## amorphous Si3N4 bearing NH2 and NH, reconstructed and then loaded with 3.4 HCl per square nanometre, recoil ejection of SiCl(NH2) from the surface, 17.62 eV center-of-mass recoil of SiCl(NH2) along the outward normal, with its Si atom 1.89 Å below the highest atom and 2 Si-N bonds to the substrate, cell area 1.16 nm², T = 0 K, one trajectory
r2SCAN molecular dynamics results
remark: a learned potential made the glass
rise of the SiCl(NH2) (at 8.23 fs): 0.520 Å
rise of the SiCl(NH2) (at 16.82 fs): 1.01 Å
rise of the SiCl(NH2) (at 27.31 fs): 1.51 Å
rise of the SiCl(NH2) (at 40.81 fs): 2.02 Å
rise of the SiCl(NH2) (at 56.99 fs): 2.52 Å
rise of the SiCl(NH2) (at 74.47 fs): 3.03 Å